First-principles data

r²SCAN run on tetragonal LiSnO3 in P4mm, no. 99 finished: calculated electronic band gap = 0.00 eV